Compound, Space group, Case, Method, Volume [Å³ per atom]
Cu2 Rh1, Cmcm, -, AM05, 12
Cs2ZnCl3F2, Amm2, +0.5% uniaxial strain along [010], DFT-PBEsol, 26
SrHg4Ge3, P4/mmm, -, DFT-PBEsol, 24
Hf3 In1 O1, Cmcm, ε_biax = +1.5% in the (001) plane, DFT-PBEsol, 18
Nb2 Pt1 S6, C2/m, ε_biax = -2.4% in the (001) plane, rev-vdW-DF2, 18
Pb3GeTeSSe2, C2/m, -, MACE-MPA-0 (machine-learned potential), 29
IrAgCu2Al4, P3m1, +1.6% uniaxial strain along [0001], DFT-PBEsol, 15
Co4Al3Si, R3, -, r2SCAN+rVV10, 11